Computed values

AM05 predicts that a neutral palladium monovacancy in SrPd₂Au₄ [I4/mmm, no. 139] (28-atom simulation cell, with respect to the elemental phases) (remark: doubtful: it includes the strain energy of another functional's geometry) has a formation energy E_f of 1.49 eV. PET-OMAD-S (machine-learned potential) predicts that Sn6SiGe3 [R3m] has a bulk elastic modulus of 47 GPa.